* [Ag(C3H2O4)(H2O)2]⁻ in aqueous solution, roughly seesaw, singlet, ligand bound by 2 carboxyl O; ligand, in any protonation state: malonate: ωB97M-V/SMD//B3LYP-D4 with no outer waters minimum Wiberg bond order between Ag and a carboxyl O of the ligand 0.05, highest Ag–O(carboxyl) Wiberg bond order 0.18, min. Ag–O(aqua) Wiberg bond order (WBO) 0.04, largest Ag–O(water) Wiberg bond index 0.15